Simulation summary

r²SCAN+rVV10 gives an unsupported 6-cation-layer (100) slab cleaved from ferroelectric o-ZrO<sub>2</sub> (Pca21) (polar axis c, bare) (remark: not checked against measurements) a ⟨d<sub>M</sub>–O⟩ for surface μ_2-O of 2.02 Å, a mean Bader charge of 2-coordinate oxygen at the surface of -1.27 e, a ⟨d<sub>M</sub>–O⟩ for surface μ_3-O of 2.10 Å, a mean Bader charge of 3-coordinate oxygen at the surface of -1.32 e, a ⟨d<sub>M</sub>–O⟩ for surface μ_4-O of 2.24 Å and a mean Bader charge of 4-coordinate oxygen at the surface of -1.35 e.